{"compound": "amorphous InGaZnO4 of low density (4.75 g/cm³)", "system": "O atom (neighbours Ga at 1.84 Å (which has 4 O), Ga at 1.90 Å (4 O), In at 2.11 Å (4 O); 2.3 Å from the defect) at an O vacancy (charge +2; the missing O was bonded to 1 In and 2 Ga; nearest metals In at 2.5 Å, Ga at 2.6 Å, Ga at 2.8 Å, Zn at 3.3 Å and Zn at 3.3 Å), 1 eV broadening, energy scale calibrated to ZnO's measured peak", "method": "r2SCAN with half a core hole", "remark": "such values missed their lab check; a learned potential made the glass", "photon energy at which the O K-edge absorption cross section first reaches 0.25 Mb [eV]": 531.74, "spectral centroid Ec of the oxygen K-edge absorption in the range 528 to 548 eV [eV]": 539.03, "location of the 1st of 2 maxima in the O K-edge absorption cross-section [eV]": 535.4, "position of the 2nd of 2 oxygen K-edge absorption peaks [eV]": 538.9}